| Compound | Symmetry | System | Functional | Remark | Theoretical energy band gap [eV] |
|---|---|---|---|---|---|
| YSc2Ir3 | P4/mmm | (110) surface, 4.6 Å film | MGGAC | - | 0.0 |
| HfTiCrN3(11-20) surface | #156 | thickness t = 6.1 Å | PBEsol | not the ground state | 0.0 |
| NiSiP2(11-20) surface | #156 | thickness t = 8.6 Å | HSE06 | - | 0.0 |
| CdCa2O3 | - | (001) thin film, parent-cubic {110} orientation, thickness of about 10 Å, with replacement of the outermost calcium by strontium | PBEsol | - | 1.3 |